Calculated properties

r2SCAN meta-GGA gives K4FeC5N5 [#8] a formation energy of -0.18 eV/atom.
r2SCAN+rVV10 gives Mg3LaSb3 [#160] a density of 4.46 g/cm³, an energy above competing phases of 14 meV/atom and a cohesive energy of 3.35 eV/atom.